- amorphous In-Ga-Zn oxide (In:Ga:Zn = 3:1:2), O atom (bonded to 4 In; 2.79 Å from the defect) at an O vacancy holding two H (charge 0; as two H on metals; the missing O was bonded to 4 In; nearest metals In at 2.1 Å, In at 2.2 Å, In at 2.5 Å, In at 2.5 Å and Ga at 3.6 Å): HSE06 on r2SCAN geometries (remark: such values missed their lab check; a learned potential made the glass) quadrupole coupling C_Q of ¹⁷O -1.79 MHz